DFT results

CsAtCl2 (R-3m) was studied in r2SCAN+rVV10, where its average Bader volume per Cs atom equals 37.2 Å3, its average Bader volume per At atom equals 41.8 Å3 and its average Bader volume per Cl atom equals 31.4 Å3.

Within DFT (r2SCAN), Ni5As (C2/m) is found to have an average Bader volume per Ni atom of 10.6 Å3 and an average Bader volume per As atom of 13.3 Å3.